{"formula": "ordered Hf0.5Zr0.5O2", "sg": "Pc", "case": "La_Hf-F_O, polar orthorhombic polymorph, (001) planes occupied alternately by hafnium and zirconium, net charge +1, electron spin 1/2, at the oxygen position averaging 2.11 Å from 1 Hf and 2 Zr, symmetry close to C1", "xc": "r²SCAN on HSE06 geometries", "remark": "a lower, rearranged state exists", "summed spin population Σρ(F) [electrons]": 0.00, "summed spin population Σρ(Hf) [electrons]": -0.02, "summed spin population Σρ(La) [electrons]": 0.03, "summed spin population Σρ(O) [electrons]": 0.99, "summed spin population Σρ(Zr) [electrons]": -0.01}
{"formula": "anatase TiO2", "case": "Y_Ti-F_O, net charge +1, spin state S = 1/2, defect symmetry ~C2v", "xc": "r²SCAN on HSE06 geometries", "remark": "a lower, rearranged state exists", "summed spin population Σρ(F) [electrons]": 0.00, "summed spin population Σρ(O) [electrons]": 1.05, "summed spin population Σρ(Ti) [electrons]": -0.05, "summed spin population Σρ(Y) [electrons]": 0.00}